Relaxed structures from a DFT study of Si on Hf's site near the interface of orthorhombic Hf0.5Zr0.5O2(100) on amorphous SiO2

They can include metastable forms and reference structures, such as a clean host or a free molecule. Learned potentials proposed many of the starting structures, and made any amorphous part.

A periodic cell (Hf49O348Si75Zr50, charge -2), relaxed in HSE06:
522
Lattice="11.3553 11.343 0 -11.2586 11.343 0 0 0 25.8547" pbc="T T T"
O -1.614 7.969 0.018
O -0.098 10.242 0.04
O -1.556 19.333 0.024
O -4.523 12.416 0.078
O -0.041 21.588 0.061
O 2.887 6.004 0.155
O 4.944 7.661 0.235
O 6.803 12.395 0.192
O 2.933 17.337 0.168
O 0.359 6.776 0.317
O -6.35 7.632 0.254
O -4.039 8.833 0.266
O 7.273 8.845 0.257
O -1.944 13.207 0.254
O 9.371 13.224 0.283
O 0.406 18.13 0.318
O -8.844 10.934 0.391
O 2.457 10.921 0.371
O -6.325 15.526 0.38
O 4.949 15.467 0.408
Zr -2.147 15.459 0.922
Zr -2.184 4.115 0.969
Hf 1.112 4.978 0.989
Zr -8.833 13.163 0.986
Zr 2.452 13.174 0.965
Hf 1.136 16.32 0.966
Hf -7.733 9.331 1.135
Hf 3.559 9.304 1.081
Zr -0.01 8.587 1.202
Zr -4.462 10.725 1.241
Zr 0.05 19.929 1.223
Zr 4.649 5.86 1.315
Zr 6.845 10.675 1.305
Hf -5.333 14.134 1.294
Zr 4.699 17.171 1.31
Hf -3.079 7.387 1.414
Hf -0.8 11.938 1.436
Hf 10.521 11.942 1.447
Hf 5.958 14.117 1.375
Hf -3.017 18.741 1.409
O -2.513 10.724 1.722
O 8.804 10.746 1.754
O 4.285 12.948 1.778
O -6.999 12.982 1.793
O -0.351 15.052 1.825
O -0.391 3.702 1.851
O -4.712 6.182 1.87
O 1.861 8.45 1.879
O -4.667 17.583 1.855
O 1.92 19.802 1.905
O -3.595 14.688 2.292
O -5.931 10.101 2.427
O 5.314 10.067 2.403
O 0.987 12.42 2.444
O 2.059 14.749 2.446
O 7.736 14.654 2.438
O 0.94 1.09 2.458
O 2.011 3.395 2.462
O -2.421 5.598 2.595
O 3.172 5.567 2.633
O -1.386 7.907 2.559
O -4.728 12.373 2.62
O -2.353 16.956 2.572
O -1.347 19.28 2.573
O -7.145 7.928 2.687
O 4.153 7.897 2.665
O -0.28 10.224 2.685
O 3.259 16.929 2.667
O -0.21 21.577 2.698
O 6.514 12.353 2.759
O 0.697 6.136 2.933
O 0.756 17.504 2.926
O -3.799 8.63 2.994
O 7.492 8.709 2.956
O -8.258 10.73 3.013
O 3.014 10.722 3.008
O -5.971 15.393 3.007
O 5.34 15.383 3
O -1.514 1.625 3.107
O -1.46 12.982 3.079
Zr 0.251 2.846 3.634
Zr 2.418 7.316 3.623
Zr 4.629 11.833 3.616
Zr -6.554 11.89 3.643
Zr 0.285 14.195 3.622
Zr -4.177 16.456 3.627
Zr 2.476 18.663 3.638
Zr -4.252 5.116 3.662
Zr -2.036 9.672 3.734
Zr 9.288 9.699 3.731
Hf 3.427 4.065 4.013
Hf -1.008 6.297 4.026
Hf -5.64 8.59 3.993
Hf 5.657 8.569 3.968
Hf -9.998 10.883 3.974
Hf 1.25 10.874 3.98
Hf -3.327 13.135 3.996
Hf 7.997 13.153 4.032
Hf 3.472 15.413 4.024
Hf -0.951 17.625 4.041
O -0.97 4.244 4.525
O -5.474 6.525 4.481
O 5.814 6.508 4.484
O 1.265 8.782 4.499
O -3.128 11.083 4.54
O 8.118 11.105 4.531
O -7.771 13.322 4.451
O 3.574 13.327 4.456
O -0.841 15.612 4.542
O 1.336 20.157 4.512
O -3.687 14.931 4.816
O 0.52 1.282 5.019
O -6.281 10.313 5.041
O 5.08 10.338 5.015
O 0.564 12.618 5.009
O 2.737 5.835 5.102
O -1.729 8.088 5.063
O -5.078 12.516 5.106
O 7.347 14.903 5.062
O 2.794 17.139 5.119
O -1.671 19.453 5.061
O 1.667 3.552 5.237
O -2.836 5.831 5.228
O 1.747 14.872 5.24
O -2.78 17.2 5.226
O -7.359 8.048 5.282
O 3.959 8.084 5.27
O -0.547 10.355 5.271
O -0.529 21.729 5.27
O 6.262 12.632 5.357
O 0.185 6.529 5.715
O -4.343 8.838 5.682
O 6.971 8.825 5.657
O -8.82 11.111 5.721
O 2.505 11.091 5.686
O 4.742 15.601 5.708
O 0.265 17.909 5.711
O -2.098 13.329 5.783
O 9.232 13.382 5.751
O -6.763 15.594 5.837
Zr -2.204 4.094 6.304
Zr 4.573 6.357 6.303
Zr 0.082 8.62 6.279
Zr 6.866 10.877 6.287
Zr -4.476 10.988 6.278
Zr 2.353 13.131 6.281
Zr -8.934 13.153 6.273
Zr -2.272 15.361 6.318
Zr 4.61 17.669 6.292
Zr 0.135 19.993 6.267
Hf -3.202 7.453 6.598
Hf -7.652 9.677 6.608
Hf 3.659 9.682 6.609
Hf -0.903 11.948 6.616
Hf 10.428 11.988 6.598
Hf -3.118 18.78 6.59
Hf 1.369 5.143 6.659
Hf 5.905 14.22 6.668
Hf 1.368 16.456 6.651
Si -5.821 14.48 6.812
O -4.89 6.252 7.116
O 1.932 8.578 7.134
O -4.844 17.613 7.127
O 1.968 19.936 7.149
O -0.374 4.007 7.174
O -2.615 10.792 7.159
O 8.687 10.863 7.178
O 4.181 13.103 7.191
O -7.11 13.274 7.229
O -0.356 15.316 7.172
O 0.825 1.171 7.578
O -1.421 7.96 7.643
O -5.921 10.237 7.64
O 5.408 10.248 7.637
O 0.892 12.45 7.567
O -1.346 19.346 7.643
O 3.121 5.704 7.704
O 7.67 14.787 7.721
O 3.168 16.998 7.681
O -2.546 5.7 7.849
O -0.255 10.194 7.827
O -2.498 17.133 7.831
O -0.208 21.596 7.823
O -7.049 7.984 7.883
O 4.275 7.998 7.878
O 2.01 14.734 7.946
O 1.964 3.433 7.954
O 6.568 12.515 7.996
O -4.649 12.355 8.06
O -3.267 14.836 8.068
O 0.745 6.3 8.336
O 7.53 8.621 8.318
O -8.225 10.904 8.335
O 0.798 17.628 8.329
O -1.536 1.776 8.42
O -3.787 8.57 8.351
O 3.08 10.831 8.363
O -6.051 15.346 8.407
O 5.287 15.328 8.413
O -1.427 12.963 8.47
Zr 0.167 2.9 8.943
Zr -4.376 5.237 8.909
Zr 2.502 7.447 8.883
Zr -2.077 9.763 8.875
Zr 9.243 9.76 8.875
Zr -6.452 12.011 8.94
Zr 0.183 14.219 8.934
Zr -4.272 16.532 8.889
Zr 2.537 18.777 8.872
Zr 4.791 11.983 8.956
Hf -10.059 10.848 9.132
Hf 1.226 10.833 9.136
Hf -1.106 6.441 9.176
Hf -1.05 17.78 9.176
Hf -5.608 8.729 9.285
Hf 5.724 8.697 9.287
Hf 3.455 15.384 9.341
Hf 3.39 4.051 9.38
Hf -3.331 13.273 9.357
Hf 7.981 13.284 9.351
O -5.606 6.628 9.689
O 5.726 6.623 9.71
O 1.223 8.779 9.665
O 1.281 20.141 9.656
O -0.994 4.376 9.828
O -0.899 15.733 9.855
O 8.32 11.299 9.986
O -7.7 13.338 10.015
O 3.611 13.325 9.996
O 0.664 1.235 10.086
O -2.956 11.247 10.064
O 0.752 12.576 10.077
O -1.709 8.182 10.238
O -6.138 10.492 10.242
O 5.196 10.475 10.229
O 2.781 17.182 10.245
O -1.656 19.522 10.231
O 2.72 5.852 10.269
O -2.897 5.993 10.404
O -0.556 10.399 10.362
O 7.353 15.066 10.411
O -2.827 17.322 10.395
O -0.528 21.746 10.358
O -4.015 15.089 10.528
O 1.601 3.564 10.641
O -7.417 8.217 10.558
O 3.896 8.217 10.56
O -5.055 12.811 10.646
O 6.257 12.811 10.641
O 1.677 14.897 10.637
O 0.002 6.575 11.012
O -4.313 8.966 10.969
O 7.03 8.97 10.954
O 4.713 15.666 11.042
O 0.078 17.942 11.002
O -2.138 2.237 11.139
O -9.021 10.865 11.113
O 2.303 10.857 11.117
O -2.079 13.58 11.137
O -6.628 15.668 11.067
Zr 4.475 6.418 11.441
Zr 0.122 8.688 11.439
Zr 4.506 17.761 11.437
Zr 0.182 20.037 11.435
Zr -2.262 4.3 11.488
Zr -9.065 12.911 11.501
Zr 2.232 12.91 11.5
Zr -2.226 15.631 11.493
Zr -4.566 10.984 11.689
Zr 6.741 10.979 11.68
Hf -1.322 11.754 11.655
Hf 10.022 11.772 11.656
Hf -3.081 7.579 11.829
Hf 1.266 16.618 11.832
Hf -3.02 18.911 11.83
Hf 1.229 5.295 11.856
Hf -5.351 14.42 12.117
Hf 5.953 14.408 12.099
O -4.924 6.39 12.157
O 6.395 6.388 12.171
O 1.804 8.267 12.306
Hf -7.95 9.522 12.303
Hf 3.348 9.509 12.308
O 1.859 19.627 12.305
O -0.447 4.015 12.521
O -0.396 15.352 12.519
O 0.269 1.504 12.586
O -2.872 11.161 12.649
O 8.451 11.153 12.601
O 0.311 12.837 12.573
O 2.999 5.85 12.837
O 3.037 17.182 12.812
O -1.423 8.201 12.884
O -0.361 10.35 12.938
O -1.365 19.548 12.879
O -0.306 21.702 12.944
O -2.53 5.825 12.991
O -7.808 12.363 12.985
O 3.508 12.369 12.98
O -2.479 17.163 12.995
O -6.153 10.42 13.091
O 5.157 10.419 13.075
O -5.191 12.637 13.144
O 6.125 12.634 13.139
O -6.691 7.753 13.182
O 4.629 7.76 13.186
O 7.499 15.172 13.229
O 1.886 3.301 13.28
O 1.939 14.628 13.265
O -3.808 15.164 13.278
Si 0.278 2.884 13.399
Si 0.329 14.216 13.387
O -4.018 8.295 13.541
O 7.301 8.307 13.529
Si -5.202 7.253 13.567
Si 6.118 7.261 13.574
O -6.734 14.796 13.596
O 4.58 14.789 13.57
O 0.792 5.88 13.777
Si -6.481 11.877 13.784
Si 4.83 11.874 13.776
O 0.837 17.214 13.759
Si -0.984 9.301 14.014
Si -0.93 20.645 14.013
Si -3.5 5.175 14.137
O -8.592 9.88 14.183
O 2.709 9.883 14.184
Si -3.443 16.52 14.154
Si 2.268 6.153 14.321
Si 2.311 17.488 14.302
Si 3.154 3.54 14.389
Si 3.207 14.872 14.369
O -4.824 6.037 14.615
O -4.758 17.401 14.632
O 0.294 8.762 14.828
O 0.346 20.103 14.826
O -0.276 2.677 14.855
O -0.197 14.027 14.854
O -2.114 9.608 15.133
O 9.2 9.607 15.135
O 2.875 4.917 15.18
O 2.517 7.467 15.203
Si 1.867 8.956 15.179
O 2.932 16.253 15.153
O 2.562 18.799 15.189
Si 1.921 20.293 15.173
O -6.511 12.036 15.415
O 4.803 12.027 15.407
O -2.625 5.003 15.487
O -8.404 13.73 15.494
O 2.914 13.726 15.481
O -2.56 16.358 15.499
O -10.898 11.648 15.99
O 0.396 11.645 15.988
Si -0.246 1.778 16.19
Si -0.193 13.126 16.184
Si -7.165 13.193 16.372
Si 4.15 13.186 16.362
O -1.795 7.362 16.466
O 5.116 14.495 16.542
O -1.734 18.712 16.486
Si -2.1 8.95 16.624
O 9.559 12.931 16.603
O -1.751 12.958 16.567
O -6.203 14.504 16.554
Si -2.04 20.301 16.631
Si -1.912 5.776 16.727
O 1.776 9.566 16.703
Si -1.851 17.125 16.741
O 1.833 20.904 16.698
O -0.517 5.021 17.058
Si 0.536 10.502 17.149
O -0.459 16.366 17.074
Si 0.6 21.846 17.151
O 0.538 2.648 17.303
O 0.588 13.988 17.308
O -3.77 14.409 17.346
O 7.545 14.407 17.348
O -3.525 9.146 17.427
O 7.795 9.162 17.436
O -0.867 9.692 17.394
O -0.807 21.046 17.396
Si -2.554 13.506 17.847
Si -5.227 14.924 17.767
Si 6.084 14.918 17.761
O -7.59 12.755 17.882
O 3.718 12.751 17.87
Si 8.756 13.509 17.872
Si -0.226 3.82 18.117
O -2.688 5.569 18.114
Si -0.18 15.155 18.126
O -2.633 16.913 18.125
O -5.169 16.498 18.166
O 6.135 16.492 18.161
O -10.453 11.338 18.511
O 0.829 11.341 18.508
O -3.13 12.239 18.647
O -1.566 3.097 18.71
O 8.161 12.274 18.707
O -1.524 14.427 18.703
Si -4.234 8.908 18.892
Si 7.086 8.919 18.901
Si -3.98 5.805 19.013
Si -3.928 17.154 19.017
O -5.705 14.091 19.065
O 5.601 14.085 19.055
O -5.846 9.047 19.187
O 5.474 9.063 19.195
O 0.662 4.332 19.336
O -4 7.376 19.297
O 7.314 7.383 19.297
Si 4.29 13.189 19.34
Si -7.014 13.193 19.351
O 0.695 15.663 19.357
O 1.293 6.888 19.693
O 1.327 18.227 19.693
O -3.524 9.949 19.904
O 7.802 9.953 19.918
O 0.591 9.364 20.046
Si 0.317 10.934 19.985
Si -2.804 11.387 19.972
Si 8.513 11.394 20.009
O 0.629 20.704 20.043
Si 0.379 22.28 19.987
O -1.24 11.194 20.146
O 10.083 11.219 20.139
O -6.564 11.873 20.139
O 4.738 11.871 20.131
O -3.852 5.064 20.434
Si 1.163 5.427 20.379
O -8.213 8.697 20.415
O 3.1 8.698 20.429
O -7.964 14 20.403
O 3.339 14 20.388
O -3.804 16.412 20.438
Si 1.21 16.767 20.385
Si 1.56 8.221 20.575
Si -6.611 8.781 20.616
Si 4.704 8.791 20.621
Si 1.603 19.563 20.567
O 2.625 5.08 20.929
O 2.685 16.427 20.91
O 1.041 11.763 21.146
O -10.25 11.749 21.159
O -3.297 12.25 21.214
O -6.188 15.703 21.241
O 5.125 15.684 21.237
O 8.041 12.216 21.29
O -6.099 7.444 21.372
O 5.224 7.453 21.368
Si 3.609 15.235 21.439
Si 3.561 3.895 21.451
O 0.185 5.522 21.668
O -6.243 9.934 21.694
O 5.064 9.944 21.702
Si -6.569 11.502 21.719
Si 4.729 11.511 21.714
Si -4.681 15.96 21.714
Si 6.628 15.955 21.713
O 0.251 16.866 21.687
O 1.046 7.944 22.088
O 1.106 19.294 22.085
O -4.041 14.595 22.264
O 7.281 14.596 22.265
O -7.986 11.758 22.387
O 3.307 11.768 22.37
Si -4.011 12.999 22.414
Si 7.288 13.002 22.445
O -5.499 12.387 22.54
O 5.791 12.409 22.532
Si -9.558 11.977 22.588
Si 1.735 11.986 22.574
O -4.805 5.766 22.846
Si 0.456 6.621 22.839
O -4.749 17.114 22.848
Si 0.514 17.98 22.845
Si -5.834 7.021 22.919
Si 5.481 7.025 22.913
O 3.349 3.655 23.041
O 3.387 14.999 23.027
O 1.394 2.11 23.176
O 1.423 13.462 23.157
O 4.102 6.684 23.657
O -0.898 6.752 23.699
O -10.06 10.901 23.697
O 1.235 10.907 23.68
O -3.126 12.717 23.739
O 4.148 18.026 23.674
O -0.846 18.13 23.691
O 1.636 6.228 23.846
O -5.131 8.217 23.773
O 6.183 8.223 23.765
O 8.122 12.736 23.805
O 1.684 17.596 23.865
Si 2.531 14.181 24.145
Si 2.499 2.836 24.164
Si 2.841 6.951 24.675
Si 2.893 18.306 24.701
O -7.943 13.076 24.988
O 3.336 13.068 24.968
O 2.676 8.478 25.162
Si -3.304 13.243 25.235
O 2.74 19.828 25.202
Si -1.102 6.429 25.294
Si -5.426 8.662 25.284
Si 5.887 8.684 25.27
Si -10.152 11.087 25.286
Si 1.148 11.085 25.27
Si 7.984 13.239 25.311
Si -1.052 17.795 25.283
O 1.875 3.569 25.52
O -3.78 14.751 25.545
O 1.908 14.916 25.5
O -0.557 16.155 25.517
O -0.61 4.792 25.554
O 5.224 10.109 25.649
O -6.092 10.091 25.66
O 7.495 14.738 25.663
O 0.597 1.209 25.792
O -2.651 5.882 25.837
O 0.639 12.549 25.782
O -2.601 17.249 25.82
